GeSb3 in #166 | DFT (r2SCAN) (remark: doubtful) | alloy formation energy referenced to the R-3m phases of antimony and germanium: 14.86 meV atom⁻¹
Ge5Sb3 in #221 | LDA (VWN) (remark: doubtful: it includes the strain energy of another functional's geometry) | alloy formation energy referenced to the R-3m phases of antimony and germanium: 24.74 meV atom⁻¹